TASK predicts that near-interface Mg_Ga in an a-HfO$_2$/a-InGa$_3$Zn$_2$O$_8$ stack (0.5 Å into the amorphous InGa3Zn2O8 from interface 2, at a site bonded to 4 O) (remark: one site in one model; involves a charge at which the stack's own anions bond to each other; the same calculation in HSE06 missed its lab check) has a transition level above valence band of amorphous InGa3Zn2O8 (+1/-1) of 0.37 eV.